Simulation summary

crystal & space group & case & method & remark & result \\
\hline
zincite (zinc monoxide) & - & Zn-site vacancy, charge -1, spin 1/2, about Cs symmetry, nucleus: Zn with 4 O at 1.96 to 1.98 Å, 4.82 Å from the atom with the most spin, mean of 2 alike & r²SCAN on HSE06 geometries & the sign means little, as η is near 1 & ⁶⁷Zn quadrupolar coupling constant C_Q 2.18 MHz \\
indium gallium zinc oxide & P2/m & Si-vacancy pair (Si_Ga–V_Ga), Ga and Zn ordered in rows, charge -1, spin 1/2, about C1 symmetry, nucleus: Zn with 4 O at 1.97 to 2.00 Å, 2.0 Å from the atom with the most spin & DFT-HSE06 & this charge is never the stable one & ⁶⁷Zn quadrupolar coupling constant C_Q 10.1 MHz; η 0.54; site spin magnetisation (Voronoi-cell integration) 0.002 electrons; l = 0 projected spin population in the atom's PAW sphere -0.004 electrons; p contribution to the site's PAW-sphere spin magnetisation -0.005 electrons; integrated d spin density inside the atomic PAW sphere 0.010 electrons \\